{"compound": "Cs3SiB11H2", "space_group": "C2/m", "method": "HSE06", "computed Eg [eV]": 0.82}
{"compound": "In16 O55 Se1 Sn16", "space_group": "P4̄3m", "method": "r2SCAN", "net magnetization [μB per atom]": 0.00}
{"compound": "AlF3", "space_group": "Pmmn", "method": "HSE06", "computed Eg [eV]": 10.20, "measured": "AlF3 (R-3c): band gap = 11.0 eV (approximate value)"}
{"compound": "B8 F1 N1 Sc6", "space_group": "R3m", "method": "r2SCAN", "volume [Å^3/atom]": 10.8}
{"compound": "Ti2ZnBi", "space_group": "I4/mmm", "method": "r2SCAN", "net magnetization [μB per atom]": 0.00}
{"compound": "scheelite-type EuWO₄", "method": "r2SCAN", "volume [Å^3/atom]": 14.2}
{"compound": "Hf6 N12 Sc5", "space_group": "C2/m", "method": "r2SCAN", "ΔHf [eV/atom]": -2.02}
{"compound": "Cl2 Ga4 Mg2 O2 S5", "space_group": "P3̄m1", "method": "r²SCAN+rVV10", "volume [Å^3/atom]": 18.6}
{"compound": "Mo2 Tc2 Ti3", "space_group": "I4/mmm", "system": "(1 0 5) surface plane", "method": "r2SCAN", "E_surf [J/m^2]": 2.75}
{"compound": "Sc6Os6Ga16Sn", "space_group": "Fm-3m", "method": "r2SCAN", "ΔHf [eV/atom]": -0.49}
{"compound": "CaHf2ZrN4", "space_group": "P63/mmc", "system": "(0001) surface", "method": "r2SCAN", "E_surf [J/m^2]": 1.86}
{"compound": "Al1 Au3 Re1 Si1", "space_group": "P2₁/m", "method": "r2SCAN", "ΔHf [eV/atom]": -0.27}
{"compound": "Ba1 F20 Nb6 Sr2", "space_group": "C2/c", "method": "PBEsol", "mass density [g/cm3]": 4.35, "decomposition energy ΔEd (compound minus competing phases) [meV per atom]": 22}
{"compound": "Ag2 Ga2 S1 Te3", "space_group": "C2", "system": "(1 1 0) surface plane", "method": "r²SCAN+rVV10", "E_surf [J/m^2]": 0.42}
{"compound": "Be2 O1 S1", "space_group": "I4̄2d", "method": "HSE06", "computed Eg [eV]": 4.57}
{"compound": "Al1 Fe1", "space_group": "P4/mmm", "system": "(1 0 2) surface plane", "method": "r2SCAN", "E_surf [J/m^2]": 2.11}
{"compound": "Cu6 S1 Te3", "space_group": "R3c", "method": "r²SCANh", "volume [Å^3/atom]": 18.9}
{"compound": "Hg3 S2 Se1", "space_group": "Cc", "system": "sulfur vacancy (V_S)", "method": "a hydrogen-like model (on r²SCAN+rVV10's band mass)", "remark": "a hydrogen-like estimate", "HSE06-calculated depth of the deepest anion vacancy defect level, measured from the nearer of the VBM and CBM [eV]": 0.01, "EC − ED (HSE06) [eV]": 0.00}
{"compound": "In(OH)2F", "space_group": "P21", "method": "HSE06+D3", "computed Eg [eV]": 4.46}
{"compound": "S3 Sb3 Se1", "space_group": "P1̄", "system": "(0 1 1) surface plane", "method": "r²SCAN+D4", "remark": "perhaps lowered by a distortion", "E_surf [J/m^2]": 0.19}
{"compound": "TiZnGa2", "space_group": "P4/mmm", "method": "BEEF-vdW", "ΔHf [eV/atom]": -0.34}
{"compound": "Sr8O7(O2)", "space_group": "R-3m", "system": "(02-21) surface", "method": "r2SCAN", "E_surf [J/m^2]": 0.83}
{"compound": "Ga1 Li1 Se3 Si1 Te1", "space_group": "P1", "method": "r²SCAN+rVV10", "bulk elastic modulus [GPa]": 31}
{"compound": "Li2 S2 Si1 Te1", "space_group": "Cmc2₁", "method": "derived from HSE06, and from the study of doping limits (r²SCAN, against HSE06's band edges)", "energy span from the hole-doping limit to the electron-doping limit [eV]": 1.78}
{"compound": "As3 Ga1 Ge1 Zn1", "space_group": "C222₁", "method": "r²SCAN+rVV10", "mass density [g/cm3]": 5.36, "decomposition energy ΔEd (compound minus competing phases) [meV per atom]": 4, "cohesion energy [eV/atom]": 3.28}
{"compound": "Sr2YCu3O7", "space_group": "Pmmm", "method": "r2SCAN", "largest atom-resolved magnetic moment [Bohr magnetons]": 0.38, "Js [T]": 0.00, "modulus of the electron spin polarization P(EF) [%]": 0.00, "FM stabilisation energy against the most favourable competing order [meV per magnetic atom]": -19}
{"compound": "ZnBeTe2", "space_group": "Pna21", "method": "a search for surface states (r²SCAN+rVV10)", "remark": "may differ on a face or cut of like energy", "computed portion of the bandgap spanned by surface states [eV]": 0.09, "computed intrusion of filled surface bands into the bulk gap [eV]": 0.00, "computed in-gap extent of unoccupied surface states below the bulk CBM [eV]": 0.09}
{"compound": "MnAuSn", "space_group": "F-43m", "method": "r2SCAN", "ΔHf [eV/atom]": -0.26}
{"compound": "Ac2 Hf1 Se5", "space_group": "Pnma", "method": "r2SCAN", "modulus of elasticity in shear [GPa]": 36, "modulus of elasticity in tension [GPa]": 91}
{"compound": "Os2 P2 Th1", "space_group": "Pnma", "method": "r²SCAN+rVV10", "volume [Å^3/atom]": 16.5}
{"compound": "Na2ZnSiO4", "space_group": "Pc", "method": "HSE06", "computed Eg [eV]": 5.16}
{"compound": "In1 Rb1 Te2", "space_group": "C2/c", "system": "(0 0 1) surface plane", "method": "r²SCAN+rVV10", "ionisation energy [eV]": 4.98}